Computed values

C$_{16}$H$_{14}$Ag$_4$I$_5$N (space group Pc) was studied in r²SCAN+rVV10, where its electron mass (along b) equals 2.9 m_e.
Within r2SCAN meta-GGA, AgAc$_2$SbO$_6$ (space group C2/m) is found to have an electron mass (along b) of 0.33 m_e, an electron mass (at 20° from [101]) of 0.38 m_e and an electron mass (at 14° from [10−1]) of 0.41 m_e.
Within r2SCAN meta-GGA, IrCuSr$_3$O$_6$ (space group C2/c) is found to have an electron mass (at 43° from the normal to the ab plane) of 12 m_e, an electron mass (along b) of 15 m_e and an electron mass (at 43° from a) of 20 m_e.
BiC$_3$N$_3$H$_6$S$_6$ (space group P-1) was studied in r²SCAN+rVV10, where its electron mass (at 2° from a) equals 0.59 m_e, its electron mass (at 13° from the normal to the ab plane) equals 4.4 m_e and its electron mass (at 14° from b) equals 7.6 m_e.
Within r2SCAN meta-GGA, ZnLa$_2$RaO$_5$ (space group I4/mcm) is found to have an electron mass (in the ab plane) of 0.73 m_e and an electron mass (along c) of 3.0 m_e.
Within r²SCAN+rVV10, ThCu$_2$RbCl$_8$ (space group P-1) is found to have an electron mass (at 12° from [101]) of 8.8 m_e and an electron mass (at 26° from [10−1]) of 37 m_e.
Within r²SCAN+rVV10, Rb$_2$SeI$_2$Br$_4$ (space group I4/m) is found to have an electron mass (in the ab plane) of 0.44 m_e and an electron mass (along c) of 0.25 m_e.
Within r²SCAN+rVV10, C$_2$H$_6$K$_3$O$_8$P (space group P-1) is found to have an electron mass (at 17° from a) of 0.71 m_e, an electron mass (at 20° from b) of 0.88 m_e and an electron mass (at 21° from [1−1−1]) of 1.1 m_e.
Within r²SCAN+U+rVV10, Co$_3$Tl$_2$Br$_8$ (space group C2/m) is found to have an electron mass (at 21° from c) of 19 m_e.
Within r2SCAN meta-GGA, MgAs2 (space group I4122) is found to have an electron mass (in the ab plane) of 0.22 m_e and an electron mass (along c) of 0.13 m_e.
Ba2Cu2ZrSe5 (space group C2/m) was studied in r²SCAN+rVV10, where its electron mass (along b) equals 0.26 m_e, its electron mass (at 15° from [10−1]) equals 0.49 m_e and its electron mass (at 9° from [101]) equals 3.4 m_e.
Within r2SCAN meta-GGA, GaOF (space group Fddd) is found to have an electron mass (along a) of 0.30 m_e, an electron mass (along b) of 0.30 m_e and an electron mass (along c) of 0.31 m_e.
Within r²SCAN+rVV10, K2Sr3I8 (space group C2/m) is found to have an electron mass (along b) of 0.41 m_e, an electron mass (at 4° from c) of 0.59 m_e and an electron mass (at 4° from the normal to the bc plane) of 1.0 m_e.
Sr2PuHfO6 (space group C2/m) was studied in r2SCAN meta-GGA, where its electron mass (normal to the bc plane) equals 2.9 m_e, its electron mass (along b) equals 14 m_e and its electron mass (along c) equals 15 m_e.
FrSmO2 (space group R-3m) was studied in r2SCAN meta-GGA, where its electron mass (in the ab plane) equals 0.37 m_e and its electron mass (along c) equals 0.72 m_e.
Within r2SCAN meta-GGA, potassium hydrogen disilicate (space group C2/m) is found to have an electron mass (at 16° from the normal to the ab plane) of 0.57 m_e and an electron mass (across that direction) of 0.53 m_e.